DFT results

| formula | symmetry | system | functional | result |
|---|---|---|---|---|
| In6ReO12 | R-3 | neutral hydrogen interstitial defect, 38-site supercell | LDA | total magnetization of the cell 2.969 Bohr magnetons; largest local magnetic moment (spin contribution) 1.233 Bohr magnetons |
| TaRh4 | I4/mmm | - | PET-OMat-S (machine-learned potential) | G_VRH 110.6 GPa; Hill-averaged Young's modulus 286.2 GPa; elastic stiffness constant C11 397.5 GPa; elastic stiffness constant C12 116.5 GPa; elastic stiffness constant C13 169.9 GPa; elastic stiffness constant C33 374.4 GPa |